HSE06 run on α-quartz SiO2 (P3221), P on Si's site next to a vacancy of Si, net spin 1 μB at charge -2 and 0 μB at charge -3, in a metastable form at charge -2 (remark: one charge is never the lowest (negative U); an unsure charge correction) finished: (-2/-3) thermodynamic transition level above the valence band edge = 4.67 eV, (-2/-3) thermodynamic transition level below the conduction band edge = 3.15 eV
r²SCAN+rVV10 with spin–orbit coupling run on Ru substituting for Te in free-standing monolayer 2H-MoTe2 (remark: such values missed their lab check) finished: (+1/0) thermodynamic transition level above the valence band edge = -0.19 eV, (+1/0) thermodynamic transition level below the conduction band edge = 1.23 eV, position of the +1/0 defect transition level relative to E_vac = -5.13 eV, (0/-1) thermodynamic transition level above the valence band edge = 0.70 eV, (0/-1) thermodynamic transition level below the conduction band edge = 0.34 eV, position of the 0/-1 defect transition level relative to E_vac = -4.25 eV
r2SCAN run on monoclinic ZrO2 (P2_1/c, No. 14), Fe replacing Zr, overall spin moment 4 μB when the defect charge is 0, 5 μB when it is -1 (remark: the spin is unsure; this method missed its lab check) finished: (0/-1) thermodynamic transition level above the valence band edge = 0.69 eV, (0/-1) thermodynamic transition level below the conduction band edge = 3.47 eV
HSE06 run on h-BN, interstitial H atom, overall spin moment 0 μB when the defect charge is +1, 1 μB when it is 0 (remark: one charge is never the lowest (negative U)) finished: (+1/0) thermodynamic transition level above the valence band edge = 3.61 eV, (+1/0) thermodynamic transition level below the conduction band edge = 1.93 eV
r²SCAN with HSE06 band edges run on monoclinic HfO2 (P2_1/c, No. 14), W replacing Hf (remark: spin-orbit coupling matters here, and is left out; less sure for a partly filled d or f shell; the host's gap may be too narrow) finished: (-1/-3) thermodynamic transition level above the valence band edge = 5.23 eV, (-1/-3) thermodynamic transition level below the conduction band edge = 0.46 eV
DD-PBE0 on r²SCAN geometries run on an extra Ti atom in amorphous Si4O5N2, mean over cells' lowest sites (remark: not checked against measurements; a learned potential made the glass) finished: (+1/0) thermodynamic transition level above the valence band edge = 4.00 eV
DD-RSH-CAM run on bixbyite Dy2O3, interstitial Co atom (remark: a lower state may be missing; less sure for a partly filled d or f shell; a charge may not be stable; the host's gap may be too wide; this method missed its lab check) finished: (+1/0) thermodynamic transition level above the valence band edge = 6.42 eV, (+1/0) thermodynamic transition level below the conduction band edge = 0.30 eV, (0/-1) thermodynamic transition level above the valence band edge = 6.58 eV, (0/-1) thermodynamic transition level below the conduction band edge = 0.15 eV
HISS run on diamond cubic Si (Fd-3m), S on Si's site next to Se on Si's site, net spin 1 μB at charge +1 and 0 μB at charge 0 (remark: depends on the cell's size; this method missed its lab check) finished: (+1/0) thermodynamic transition level above the valence band edge = 1.31 eV, (+1/0) thermodynamic transition level below the conduction band edge = 0.11 eV
HSE06 run on zinc-blende InP, defect pair of P on the In site and N replacing P, lowest-energy configuration for each charge state (remark: the pair may not be bound) finished: (+2/0) thermodynamic transition level above the valence band edge = 0.63 eV, shift per unit pressure of the (+2/0) defect level measured from the valence band edge, ET − EV = 1 meV/GPa, d[EC − ε(+2/0)]/dP = 87 meV/GPa
r2SCAN run on HfZrO4 (Pc, No. 7), defect pair of Ti replacing Hf and F replacing O, chemically ordered alloy, most stable configuration at every charge state (remark: its two charges lie on unlike sites or axes; not checked against measurements) finished: (+1/0) thermodynamic transition level above the valence band edge = 2.96 eV, shift per unit pressure of the (+1/0) defect level measured from the valence band edge, ET − EV = 14 meV/GPa, d[EC − ε(+1/0)]/dP = -1 meV/GPa
HSE06 run on Al7BN8 (Cm), Nb on B's site, an ordered alloy (remark: less sure for a partly filled d or f shell; the host's gap may be too narrow) finished: (+2/+1) thermodynamic transition level above the valence band edge = 2.40 eV, (+2/+1) thermodynamic transition level below the conduction band edge = 2.65 eV, (+1/0) thermodynamic transition level above the valence band edge = 3.08 eV, (+1/0) thermodynamic transition level below the conduction band edge = 1.96 eV
r²SCAN+rVV10 run on Ca substituting for Mo in free-standing monolayer 2H-MoS2 (remark: such values missed their lab check) finished: (+1/0) thermodynamic transition level above the valence band edge = -0.13 eV, (+1/0) thermodynamic transition level below the conduction band edge = 1.90 eV, position of the +1/0 defect transition level relative to E_vac = -6.29 eV, (0/-1) thermodynamic transition level above the valence band edge = 0.86 eV, (0/-1) thermodynamic transition level below the conduction band edge = 0.91 eV, position of the 0/-1 defect transition level relative to E_vac = -5.30 eV
DD-RSH-CAM run on alpha-quartz GeO2 (P3_121, No. 152), interstitial Au atom (remark: a lower state may be missing; spin-orbit coupling matters here, and is left out; less sure for a partly filled d or f shell; the carriers may be the host's own; a charge may not be stable; the host's gap may be too wide; this method missed its lab check) finished: (+4/+3) thermodynamic transition level above the valence band edge = 0.96 eV, (+4/+3) thermodynamic transition level below the conduction band edge = 7.42 eV, (+3/+2) thermodynamic transition level above the valence band edge = 1.81 eV, (+3/+2) thermodynamic transition level below the conduction band edge = 6.56 eV
DD-RSH-CAM run on 2H-MoSe2, Gd replacing Mo (remark: the carriers may be the host's own; this method missed its lab check; 4f levels left out) finished: (0/-1) thermodynamic transition level above the valence band edge = 0.30 eV, (0/-1) thermodynamic transition level below the conduction band edge = 1.09 eV, (-1/-2) thermodynamic transition level above the valence band edge = 0.73 eV, (-1/-2) thermodynamic transition level below the conduction band edge = 0.65 eV
HSE06 run on alpha-Al2O3 (R-3c), Hf on Al's site next to a vacancy of Al, in its lowest form at each charge (remark: not checked against measurements) finished: (0/-1) thermodynamic transition level above the valence band edge = 1.55 eV, shift per unit pressure of the (0/-1) defect level measured from the valence band edge, ET − EV = 1 meV/GPa, d[EC − ε(0/-1)]/dP = 50 meV/GPa
HSE06 run on InAl3P4 (P-43m), C on In's site, an ordered alloy (remark: a charge may not be stable; the host's gap may be too narrow; this method missed its lab check) finished: (+1/0) thermodynamic transition level above the valence band edge = 1.71 eV, (+1/0) thermodynamic transition level below the conduction band edge = 0.69 eV, (0/-1) thermodynamic transition level above the valence band edge = 1.73 eV, (0/-1) thermodynamic transition level below the conduction band edge = 0.67 eV